- tetragonal KBa2Ga2F11 (I4/mmm): r2SCAN meta-GGA quadrupole coupling size (Ba) 20.2 MHz, highest NQR line (Ba) 10.1 MHz, field gradient Vzz (Ga) 2.40 ×10²¹ V/m², field gradient's asymmetry (Ga) 0.00, quadrupole coupling size (Ga) 9.92 MHz, highest NQR line (Ga) 4.96 MHz
- orthorhombic CuGaZrS3 (Cmcm): r2SCAN meta-GGA quadrupole coupling size (Ga) 7.96 MHz, highest NQR line (Ga) 4.04 MHz, field gradient Vzz (Zr) 3.91 ×10²¹ V/m², field gradient's asymmetry (Zr) 0.16, quadrupole coupling size (Zr) 16.6 MHz, highest NQR line (Zr) 4.96 MHz
- orthorhombic Cs2BeHfS4 (Fddd): r2SCAN+rVV10 quadrupole coupling size (Be) 0.085 MHz, highest NQR line (Be) 0.042 MHz, field gradient Vzz (Hf) -18.2 ×10²¹ V/m², field gradient's asymmetry (Hf) 0.14, quadrupole coupling size (Hf) 1486 MHz, highest NQR line (Hf) 318 MHz
- tetragonal BaNi8As4 (I4/m): r2SCAN meta-GGA quadrupole coupling size (As) 36.1 MHz, highest NQR line (As) 20.3 MHz
- C12H17NO4S (P21): r2SCAN+rVV10 quadrupole coupling size (S) 38.8 MHz, highest NQR line (S) 21.1 MHz
- orthorhombic ordered AgIn0.5Al0.5 (Pmm2): r2SCAN meta-GGA quadrupole coupling size (Al) 5.37 MHz, highest NQR line (Al) 1.51 MHz
- tetragonal CuSO4 (P-42c): r2SCAN+U quadrupole coupling size (S) 3.30 MHz, highest NQR line (S) 1.69 MHz, field gradient Vzz (O) 13.5 ×10²¹ V/m², field gradient's asymmetry (O) 0.42, quadrupole coupling size (O) 8.37 MHz, highest NQR line (O) 2.43 MHz
- rhombohedral BaPtAl2 (R-3m): r2SCAN meta-GGA quadrupole coupling size (Al) 13.9 MHz, highest NQR line (Al) 4.18 MHz
- tetragonal Sr2ScO3Br (P4/nmm): r2SCAN+rVV10 quadrupole coupling size (Br) 12.9 MHz, highest NQR line (Br) 6.47 MHz
- rhombohedral BaLaPt2 (R-3m): r2SCAN meta-GGA quadrupole coupling size (La) 14.7 MHz, highest NQR line (La) 3.15 MHz
- monoclinic LaY2HfN4 (P2/m): r2SCAN meta-GGA quadrupole coupling size (Hf) 1032 MHz, highest NQR line (Hf) 219 MHz
- triclinic Ni2CoSbO6 (P1): r2SCAN+U quadrupole coupling size (Sb) 77.6 MHz, highest NQR line (Sb) 23.0 MHz
- Na2In2Se3S (C2): r2SCAN+rVV10 quadrupole coupling size (In) 117 MHz, highest NQR line (In) 19.5 MHz, field gradient Vzz (S) -9.77 ×10²¹ V/m², field gradient's asymmetry (S) 0.80, quadrupole coupling size (S) 16.4 MHz, highest NQR line (S) 9.02 MHz
- rhombohedral ordered Sc2Mg0.5Zn0.5Ir (R-3m): r2SCAN meta-GGA quadrupole coupling size (Zn) 1.60 MHz, highest NQR line (Zn) 0.480 MHz
- CoCuSb2 (P-3m1): r2SCAN meta-GGA quadrupole coupling size (Cu) 26.0 MHz, highest NQR line (Cu) 13.0 MHz, field gradient Vzz (Sb) 10.9 ×10²¹ V/m², field gradient's asymmetry (Sb) 0.00, quadrupole coupling size (Sb) 143 MHz, highest NQR line (Sb) 42.9 MHz
- triclinic C13H13NO2S (P-1): r2SCAN+rVV10 quadrupole coupling size (S) 30.5 MHz, highest NQR line (S) 17.4 MHz